O interstitial defect in the vicinity of the orthorhombic Hf₀.₅Zr₀.₅O₂(100)/a-Al₂O₃ interface, 2.4 Å into the amorphous Al2O3 from interface 1, bonded to 4 Al at charge 0, bonded to 3 Al at charge -2 | HSE06 (remark: one site in one model) | total spin magnetization in charge state -2: 0.00 μ_B | nearest-neighbor distance of the O atom, to Al, charge state -2: 1.735 Å | IAO atomic charge of O for the defect in charge state -2: -0.92 e
bare TiN(100), surface Ti atom (bonded to 5 N, and to N of the adsorbate; level with the adsorbate-free surface's top heavy atom) beside the adsorbed product of the step SiH3(NSi2H6) → SiH3* + NSi2H6*, coverage 0.86 per nm² | r2SCAN on r2SCAN+rVV10 geometries (remark: the program warned about the relaxation's electronic state; the product may have lower forms) | atoms-in-molecules (AIM) charge on Ti in the ground state: 1.89 e | Bader charge of Ti with the core hole (hole charge included): 1.50 e